First-principles data

## free-standing (0001)-cut membrane of corundum-structured Al₂O₃ (R-3c) comprising 8 cationic layers, indexed on a 4.8 × 4.8 × 13.0 Å cell, with 1 NH3 taken up on each face per 20 Å² cell
r2SCAN+rVV10 results
remark: not checked against measurements
mean bond length of NH3 bound to 1 cation (at the surface): 2.03 Å
mean Bader charge of NH3 bound to 1 cation (at the surface): -0.01 e
mean bond length of O bound to 3 cations (at the surface): 1.81 Å
mean Bader charge of O bound to 3 cations (at the surface): -1.65 e

## a free-standing (111) film of 5 cation layers cut from polar orthorhombic (Pca21) Hf0.5Zr0.5O2, polar axis c, Hf and Zr in alternate planes, with 3 NH3 taken up on each face per 45 Å² cell
r2SCAN+rVV10 results
remark: not checked against measurements
mean bond length of NH3 bound to 1 cation (at the polarization's negative face): 2.39 Å
mean Bader charge of NH3 bound to 1 cation (at the polarization's negative face): 0.03 e
mean bond length of O bound to 2 cations (at the polarization's negative face): 2.05 Å
mean Bader charge of O bound to 2 cations (at the polarization's negative face): -1.30 e
mean bond length of O bound to 3 cations (at the polarization's negative face): 2.13 Å
mean Bader charge of O bound to 3 cations (at the polarization's negative face): -1.33 e